First-principles data

When SrCaO$_{4}$ (space group No. 5) (-3% equibiaxial strain in (001)) is calculated with r2SCAN, the energy relative to the unstrained cell is 13.04 meV/atom and the mean in-plane stress, positive in tension is -4.936 GPa.
We ran LDA on zirconium trisulphide (space group No. 11) (-2.4% equibiaxial strain in (001)) and found that its energy relative to the unstrained cell is 11.72 meV/atom and its mean in-plane stress, positive in tension is -4.186 GPa.
When Ir$_{2}$SbAsSe$_{2}$ (space group No. 4) (under uniaxial strain of -0.75% in the [001] direction) is calculated with r2SCAN, the energy relative to the unstrained cell is 0.965 meV/atom and the uniaxial stress, positive in tension is -2.195 GPa.
When CrRh$_{2}$ (space group No. 194) (-1% equibiaxial strain in (11-20)) is calculated with SevenNet-l3i5 (machine-learned potential), the energy relative to the unstrained cell is 2.348 meV/atom and the mean in-plane stress, positive in tension is -2.816 GPa.
When calcium dioxide (space group No. 15) (under uniaxial strain of +3% in the [010] direction) is calculated with WC, the energy relative to the unstrained cell is 4.242 meV/atom and the uniaxial stress, positive in tension is 3.755 GPa.
When GaAl2N3 (space group P-3m1) (+1.2% shear strain between [0001] and [1-100]) is calculated with LDA, the energy relative to the unstrained cell is 0.724 meV/atom and the shear stress is 2.253 GPa.
We ran PBEsol on MgS (space group P42/mnm) (-2% biaxial strain in the (110) plane) and found that its energy relative to the unstrained cell is 5.501 meV/atom and its mean in-plane stress, positive in tension is -1.887 GPa.
When MgZn3Se3Te (space group P3m1) (-0.5% biaxial strain in the (11-20) plane) is calculated with r2SCAN, the energy relative to the unstrained cell is 0.385 meV/atom and the mean in-plane stress, positive in tension is -0.494 GPa.
We ran vdW-DF2 on InAlP$_{2}$ (space group No. 115) (+1% equibiaxial strain in (001)) and found that its energy relative to the unstrained cell is 1.429 meV/atom and its mean in-plane stress, positive in tension is 0.946 GPa.
We ran HSE06+D3(BJ) on Zr$_{4}$P$_{2}$Se$_{3}$S (space group No. 6) (under uniaxial strain of -2.25% in the [100] direction) and found that its energy relative to the unstrained cell is 5.205 meV/atom and its uniaxial stress, positive in tension is -3.594 GPa.
When RbO$_{2}$Cl (space group No. 63) (biaxially strained by +1% in the (001) plane, cell otherwise fixed) is calculated with SevenNet-0 (machine-learned potential) (remark: doubtful: it relaxed to a cell whose proportions differ from the given one's by over 8%), the energy relative to the unstrained cell is 0.422 meV/atom and the mean in-plane stress, positive in tension is 0.299 GPa.
When 3R-WS2 (space group R3m) (-1.2% uniaxial strain along [1-100]) is calculated with LDA, the energy relative to the unstrained cell is 1.926 meV/atom and the uniaxial stress, positive in tension is -3.071 GPa.
When Rb4SSe (space group P4/mmm) (+1% biaxial strain in the (001) plane) is calculated with vdW-DF-cx, the energy relative to the unstrained cell is 0.852 meV/atom and the mean in-plane stress, positive in tension is 0.329 GPa.
We ran r2SCAN+D3(BJ) on WSSe (space group P-6m2) (+3.6% shear strain between [1-100] and [0001]) and found that its energy relative to the unstrained cell is 1.285 meV/atom and its shear stress is 0.565 GPa.
When VPt (space group P4/mmm) (+2% uniaxial strain along [001]) is calculated with PET-OMat-S (machine-learned potential), the energy relative to the unstrained cell is 4.831 meV/atom and the uniaxial stress, positive in tension is 5.371 GPa.
We ran PBEsol on CuGa2AsS2 (space group I-4m2) (+1% uniaxial strain along [100]) and found that its energy relative to the unstrained cell is 0.619 meV/atom and its uniaxial stress, positive in tension is 1.008 GPa.